Calculated properties

* zinc-blende ZnSe, V(Se)-Li(Zn) complex, charge +1, atom: Se with 3 Zn at 2.41 to 2.43 Å and 1 Li at 2.42 Å, 2.4 Å from the defect: PBEsol ΔSCF on r²SCAN geometries (remark: such values missed their lab check, which had only other elements) core-level Se 3d binding-energy shift (relative to the perfect crystal) -0.08 eV